Calculated properties

LaHBr (R-3m) / r2SCAN+rVV10 / depth of a free layer's highest filled level below the vacuum's: 3.61 eV / step in the vacuum level across a free layer: 0.00 eV / calculated excess of a free layer's band gap over the crystal's: 0.00 eV / net moment of a free layer: 0 μB per nm² / exfoliation energy: 12.8 meV/Å²
1T-titanium(IV) selenide (P-3m1) / r2SCAN+D4 / depth of a free layer's highest filled level below the vacuum's: 5.45 eV / step in the vacuum level across a free layer: 0.00 eV / calculated excess of a free layer's band gap over the crystal's: 0.00 eV / net moment of a free layer: 0 μB per nm² / exfoliation energy: 17.4 meV/Å²